Simulation summary

| Compound | Space group | Case | Method | Remark | Result | expt. |
|---|---|---|---|---|---|---|
| Al4As5Ga2Sb | P3m1, no. 156 | - | GFN1-xTB (tight binding) | - | lowest optical phonon at the zone centre (negative if imaginary) -25.29 cm⁻¹ | - |
| CuAlTi2O6 | R3 | +2.4% biaxial strain in the (0001) plane, other dimensions held | r²SCAN | doubtful | mean electronic relative permittivity 7.718; long-wavelength refractive index (mean over directions) 2.778 | - |
| diamond (C) | - | - | PBE | - | bulk modulus 432 GPa | bulk modulus 440 GPa (diamond) |
| GaSeTeTl | C2, no. 5 | - | PBE | - | volume 31.3 Å³ per atom | - |